Computed values

At the r2SCAN on r2SCAN+rVV10 geometries level, an antipolar o-Hf0.5Zr0.5O2 (001) film (Pbca, freestanding, 6 cation layers thick) (indexed on a 10.0 × 5.2 × 5.1 Å cell, Hf and Zr in alternate planes, bare, doped with 1 Ge for Hf per 53 Å² cell, dopants in the outermost cation layer) (remark: not checked against measurements) shows a Ge doping energy ΔE with uptake of GeO2 (rutile) and release of HfO2 (monoclinic) of -0.225 eV per Ge and a change in vacuum-level discontinuity on dopant incorporation (surface near the dopants minus remote surface) of 0.23 eV.